First-principles data

α-aluminium oxide, Y atom occupying an Al lattice site neighboring an Y atom occupying an Al lattice site, charge +1, spin 1/2, about C1 symmetry, nucleus: O with 4 Al at 1.86 to 1.99 Å, 2.57 Å from the atom with the most spin
functional: DFT-HSE06
smallest-magnitude principal value of the ¹⁷O hyperfine tensor: 2.05 MHz
¹⁷O principal hyperfine coupling constant (middle by magnitude): 2.09 MHz
¹⁷O HFC principal value A_ii (greatest in magnitude): -22.9 MHz
core contribution to the ¹⁷O Fermi contact term: 6.72 MHz

monoclinic HfO2 [P21/c], F on O's site next to Zr on Hf's site, charge 0, spin 1/2, on the O site with 3 Hf at a mean 2.08 Å, about C1 symmetry, nucleus: O with 3 Hf at 2.12 to 2.25 Å and 1 Zr at 2.24 Å, 2.24 Å from the atom with the most spin
functional: DFT-HSE06
smallest-magnitude principal value of the ¹⁷O hyperfine tensor: 5.82 MHz
¹⁷O principal hyperfine coupling constant (middle by magnitude): 8.27 MHz
¹⁷O HFC principal value A_ii (greatest in magnitude): -11.3 MHz
core contribution to the ¹⁷O Fermi contact term: 2.93 MHz

beta-Ga2O3 [C2/m], Al on Ga's site next to Li on Ga's site, charge +1, spin 3/2, on the Ga site with 4 O at a mean 1.84 Å and the Ga site with 6 O at a mean 2.00 Å, about C1 symmetry, nucleus: O with 2 Ga at 1.90 to 2.01 Å and 1 Li at 1.92 Å, 2.97 Å from the atom with the most spin
functional: DFT-HSE06
remark: the ground state is unsure
smallest-magnitude principal value of the ¹⁷O hyperfine tensor: 21.1 MHz
¹⁷O principal hyperfine coupling constant (middle by magnitude): 21.5 MHz
¹⁷O HFC principal value A_ii (greatest in magnitude): -104 MHz
core contribution to the ¹⁷O Fermi contact term: 35.7 MHz

monoclinic zirconium oxide [P2₁/c], Tc atom occupying a Zr lattice site, charge -1, spin 1, about C1 symmetry, nucleus: O with 3 Zr at 2.13 to 2.25 Å and 1 Tc at 2.22 Å, 2.22 Å from the atom with the most spin
functional: DFT-HSE06
smallest-magnitude principal value of the ¹⁷O hyperfine tensor: -3.37 MHz
¹⁷O principal hyperfine coupling constant (middle by magnitude): -4.34 MHz
¹⁷O HFC principal value A_ii (greatest in magnitude): -9.61 MHz
core contribution to the ¹⁷O Fermi contact term: 0.88 MHz

hexagonal La2O3 [P-3m1], Ge on La's site next to a vacancy of O, charge 0, spin 1/2, on the O site with 4 La at a mean 2.39 Å, about Cs symmetry, nucleus: O with 1 Ge at 1.91 Å and 3 La at 2.49 to 2.64 Å, 1.91 Å from the atom with the most spin, mean of 2 alike
functional: DFT-HSE06
remark: this charge is never the stable one
smallest-magnitude principal value of the ¹⁷O hyperfine tensor: 2.79 MHz
¹⁷O principal hyperfine coupling constant (middle by magnitude): 4.32 MHz
¹⁷O HFC principal value A_ii (greatest in magnitude): -20.4 MHz
core contribution to the ¹⁷O Fermi contact term: 5.72 MHz